{"compound": "MnP-type nickel monosilicide", "system": "under +4.5% shear between [001] and [010]", "method": "DFT (LDA)", "density of states within about 0.2 eV of the Fermi level [states/eV per atom]": 0.292}
{"compound": "hexagonal BaAu2Si", "space_group": "P6_3/mmc, No. 194", "method": "DFT (LDA)", "remark": "doubtful: the average over energy may be far from the value at the Fermi level itself, and can even change the other way", "density of states within about 0.2 eV of the Fermi level [states/eV per atom]": 0.438}
{"compound": "L12 TiCo3", "space_group": "Pm-3m, No. 221", "system": "under uniaxial strain of +2.4% in the [111] direction", "method": "SOGGA11", "density of states within about 0.2 eV of the Fermi level [states/eV per atom]": 1.310, "mean Fermi velocity [10⁵ m/s]": 2.108, "spin polarisation near the Fermi level [%]": -71.40, "largest spin moment on one atom [μB]": 1.082, "energy relative to the unstrained cell [meV/atom]": 5.143, "uniaxial stress, positive in tension [GPa]": 6.040}
{"compound": "tetragonal Nb4CrMoB4", "space_group": "P4/m, No. 83", "method": "DFT-r2SCAN", "density of states within about 0.2 eV of the Fermi level [states/eV per atom]": 0.315}
{"compound": "monoclinic Ti2WAl2", "space_group": "C2/m, No. 12", "system": "P = 15 GPa", "method": "DFT-HSE06", "density of states within about 0.2 eV of the Fermi level [states/eV per atom]": 0.452}
{"compound": "tetragonal Hf2FeCo", "space_group": "P4/mmm, No. 123", "method": "DFT-PBEsol", "density of states within about 0.2 eV of the Fermi level [states/eV per atom]": 0.731, "mean Fermi velocity [10⁵ m/s]": 3.430, "spin polarisation near the Fermi level [%]": 28.39, "largest spin moment on one atom [μB]": 0.542, "magnetocrystalline anisotropy (positive for an easy axis) [meV/atom]": 0.011, "magnetocrystalline anisotropy per volume (positive for an easy axis) [MJ/m³]": 0.115}
{"compound": "monoclinic Ta2Pd3Au4", "space_group": "C2/m, No. 12", "method": "DFT-r2SCAN", "density of states within about 0.2 eV of the Fermi level [states/eV per atom]": 0.389}
{"compound": "TaCo4Al5", "space_group": "P4/mmm", "system": "-0.5% biaxial strain in the (001) plane", "method": "DFT-PBEsol", "density of states within about 0.2 eV of the Fermi level [states/eV per atom]": 0.473, "energy relative to the unstrained cell [meV/atom]": 0.612, "mean in-plane stress, positive in tension [GPa]": -1.591}
{"compound": "cubic BaYPt4", "space_group": "F-43m, No. 216", "method": "DFT (LDA)", "density of states within about 0.2 eV of the Fermi level [states/eV per atom]": 0.725}
{"compound": "monoclinic V7Mo2", "space_group": "C2/m, No. 12", "system": "P = 6 GPa", "method": "DFT-r2SCAN", "density of states within about 0.2 eV of the Fermi level [states/eV per atom]": 1.267}
{"compound": "monoclinic TiZn2Al5", "space_group": "C2/m, No. 12", "system": "ε_biax = +2% in the (010) plane", "method": "HSEsol", "density of states within about 0.2 eV of the Fermi level [states/eV per atom]": 0.251, "energy relative to the unstrained cell [meV/atom]": 6.953, "mean in-plane stress, positive in tension [GPa]": 3.462}
{"compound": "AuPd3", "space_group": "Cmmm", "system": "at 1.5 GPa", "method": "DFT-r2SCAN", "density of states within about 0.2 eV of the Fermi level [states/eV per atom]": 1.395, "mean Fermi velocity [10⁵ m/s]": 2.790}
{"compound": "AgCu3Al6", "space_group": "P3m1", "method": "mBEEF", "density of states within about 0.2 eV of the Fermi level [states/eV per atom]": 0.244}
{"compound": "tetragonal Zr2PtPd3Si4", "space_group": "P-4m2, No. 115", "method": "vdW-DF2", "density of states within about 0.2 eV of the Fermi level [states/eV per atom]": 0.478}
{"compound": "monoclinic NbMo2S3Se3", "space_group": "Cm, No. 8", "method": "r2SCAN+D3(BJ)", "density of states within about 0.2 eV of the Fermi level [states/eV per atom]": 0.315}
{"compound": "rutile-type tungsten dioxide", "system": "P = 4.5 GPa", "method": "DFT-HSE06", "density of states within about 0.2 eV of the Fermi level [states/eV per atom]": 0.146}